First-principles data

molybdenite (MoS2) (P6_3/mmc, hexagonal), As_Mo defect by DD-RSH-CAM => dNN(As–S) at q = 0 2.39 Å, displacement of As from the lattice site in charge state 0 0.06 Å, dNN(As–S) at q = -1 2.37 Å, displacement of As from the lattice site in charge state -1 0.25 Å